Q: What does hybrid DFT (HSE06) give for K₃Ta₂TcO₈F (Cmmm)?
A: The calculated electronic band gap is 2.5 eV.

Q: What does r2SCAN+U+rVV10 give for Cu₅FeGa₄Rh₂O₁₃ (P6̄m2) (remark: the magnetic order is undecided)?
A: The maximum local magnetic moment is 3.53 Bohr magnetons and the magnetic polarization J is 0.00 T.

Task: estimate the DFT (r2SCAN) result for monazite-type YPO₄.
Answer: shear elastic modulus 66 GPa and elastic modulus (E) 171 GPa

Q: What does DFT (r2SCAN) give for the (100) surface of CdO (Fm-3m)?
A: The E_surf is 0.8 J/m².
As measured, CdO (Fm-3m) has a mean surface energy of 0.5 J/m² (rough surface enthalpy from heat of dissolution of powder, heat of solution calorimetry).

Q: What does G0W0 from HSE06 give for Mg₂ZnO₃ (Cmc2₁)?
A: The min. Eg^dir (G0W0, HSE06 start) is 5.78 eV and the Eg^dir − Eg (HSE06+G0W0) is 0.00 eV.

Q: What does a learned potential, on a structure that the potential relaxed and DFT didn't give for LaMnAlO₄ (Pnma)?
A: The MLIP-relaxed volume (no DFT relaxation) is 12.85 Å³ per atom, the MLIP formation energy (MLIP-relaxed structure, no DFT relaxation) is -3.108 eV per atom and the MLIP energy above competing phases (MLIP-relaxed structure, no DFT relaxation) is 160 meV/atom.

Task: estimate the DFT (r2SCAN) result for ordered FeSn₀.₅Ge₀.₅ (P2₁2₁2) (remark: the magnetic order is undecided).
Answer: net magnetization 1.3 μB per atom

Task: estimate the DFT (r2SCAN) result for Cd3CoFeCr7S16 (P63mc).
Answer: calculated electronic band gap 0.5 eV

Q: What does DFT (r2SCAN) give for Gd₃Y₁₃O₂₃ (P1)?
A: The formation energy is -3.8 eV per atom.

Task: estimate the DFT (r2SCAN) result for W2FeSn (Pmmm).
Answer: formation energy 0.1 eV per atom

Task: estimate the r2SCAN+rVV10 result for InSnSb (P3m1).
Answer: net magnetization 0.0 μB per atom

Task: estimate the r2SCAN+U result for AlRuVO5 (P2/c).
Answer: formation energy -2.3 eV per atom

Q: What does DFT (r2SCAN) give for the (010) surface of NiAlBO4 (Pnma)?
A: The E_vac − E_VBM is 5.0 eV.

Q: What does r2SCAN+rVV10 give for AlSn₂Bi (R3m)?
A: The ρ is 5.86 g/cm3, the decomposition energy ΔEd (compound minus competing phases) is 44 meV/atom, the cohesive energy is 3.26 eV per atom and the DOS at EF is 0.01 per eV per atom.

Q: What does r2SCAN+rVV10 give for Cu₃InAlBi₃ (P1)?
A: The formation energy is -0.1 eV per atom.

Q: What does r2SCAN+U give for AlVO₂(BO₃) (Cc)?
A: The average volume per atom is 9 Å³ per atom.

Task: estimate the r2SCAN+rVV10 result for Y₂Zn₂Se₅ (C2/m).
Answer: calculated Eg^dir 1.75 eV

Q: What does DFT (r2SCAN) give for FeNi4Sn4 (P63/mmc)?
A: The maximum local magnetic moment is 2.24 Bohr magnetons, the magnetic polarization J is 0.00 T, the absolute spin polarisation at the Fermi level is 0.00 % and the energy by which FM order is favored over the best competing order is -119 meV per magnetic atom.

Q: What does DFT (PBEsol) give for MnV₂N₃ (Amm2)?
A: The shear elastic modulus is 137 GPa and the elastic modulus (E) is 355 GPa.

Q: What does r2SCAN+rVV10 give for Cs₇Pb₇O₉(BO₃) (R3)?
A: The B0 is 22 GPa.

Task: estimate the hybrid DFT (HSE06) result for ScSiTe₃ (R3̄).
Answer: calculated Eg^dir 1.76 eV

Task: estimate the r2SCAN+U result for CuNiRu₂O₆ (P1̄).
Answer: formation energy -1.0 eV per atom

Q: What does DFT (r2SCAN) give for Mn₃GeP₄ (Cm)?
A: The B0 is 66 GPa.

Task: estimate the DFT (r2SCAN) result for SrCuScF₆ (P3̄1c).
Answer: formation energy -3.5 eV per atom

Task: estimate the r2SCAN+rVV10 result for PtSb₂S₄ (C2/m).
Answer: average volume per atom 25 Å³ per atom

Q: What does DFT (PBEsol) give for the Mg₂V₃Mo₆N₁₂ (112̄0) surface (P3̄1m)?
A: The electron work function is 3.9 eV.

Task: estimate the r2SCAN+U result for CuCo2O3 (P3m1).
Answer: formation energy -1.1 eV per atom

Task: estimate the DFT (r2SCAN) result for HfZrCo₄Si₂ (P1̄).
Answer: ρ 8.64 g/cm3, decomposition energy ΔEd (compound minus competing phases) 91 meV/atom, cohesive energy 5.59 eV per atom and DOS at EF 0.43 per eV per atom

Q: What does HSE06 with spin-orbit coupling give for Cs2Ag2HgAs2 (C2/m)?
A: The minimum direct gap minus fundamental gap from HSE06 with spin-orbit coupling is 0.00 eV and the Eg(HSE06) − Eg(HSE06+SOC) is 0.03 eV.

Q: What does DFT (r2SCAN) give for Cu₂Mo₂O₅ (Pmma)?
A: The formation energy is -1.6 eV per atom.

Q: What does DFT (r2SCAN) give for Hf₂O₃(CO₃) (P321)?
A: The ρ is 7.14 g/cm3, the decomposition energy ΔEd (compound minus competing phases) is 197 meV/atom and the cohesive energy is 6.95 eV per atom.

Task: estimate the hybrid DFT (HSE06) result for Sc₄Ge₄NO₂F₂₇ (P1).
Answer: calculated Eg^dir 2.74 eV and calculated Eg^SOC 2.74 eV